First-principles data

| crystal | case | functional | remark | principal ¹³C hyperfine coupling constant of smallest magnitude [MHz] | principal ¹³C hyperfine coupling constant of intermediate magnitude [MHz] | ¹³C hyperfine tensor eigenvalue with the largest absolute value [MHz] | core-polarization correction to the ¹³C Fermi-contact hyperfine coupling [MHz] |
|---|---|---|---|---|---|---|---|
| diamond (C) | complex formed by Mg at a substitutional site and Sn at a substitutional site, charge +2, spin 1, about C3v symmetry, nucleus: C with 3 C at 1.50 to 1.51 Å and 1 Sn at 2.01 Å, with the most spin, mean of 3 alike | DFT-HSE06 | probably depends on the cell's size | 4.96 | 5.68 | 46.4 | -16.6 |
| 3C-SiC | Si on the C site, 3C polytype, charge +1, spin 1/2, about Cs symmetry, nucleus: C with 4 Si at 1.88 to 1.89 Å, 3.12 Å from the atom with the most spin | DFT-HSE06 | - | 0.58 | 0.73 | 12.7 | -4.47 |